Calculated properties

MgSc2CSn [P4/mmm]; r2SCAN; resistivity times mean free path, ρλ (along c): 53.65 10⁻¹⁶ Ω m²